DFT results

Crystal & System & Theory & Remark & Zn 2p3/2 CLS relative to the substrate component [eV] & Zn 2p3/2 core-level shift excluding final-state screening, relative to the same line of the substrate [eV] \\
\hline
hydroxylated (0001) surface of wurtzite ZnO with 5.6 bridging OH groups per nm² & surface Zn atom (bonded to 3 O, and to Cl of the adsorbate; 1.3 Å below the adsorbate-free surface's top heavy atom) beside the adsorbed product of the step O-SnCl3* + H2O → O-SnCl2(OH)* + HCl (earlier: SnCl4 binds at O-H and loses Cl as HCl), surface coverage 0.92 nm⁻² & r²SCAN ΔSCF on r²SCAN+rVV10 geometries & its lab check passed, but had no case like this; the slab has an unscreened polarization field; the slab's own field lowers the top's lines by roughly 0.2 eV against the substrate's; the product may have lower forms & 0.16 & 0.12 \\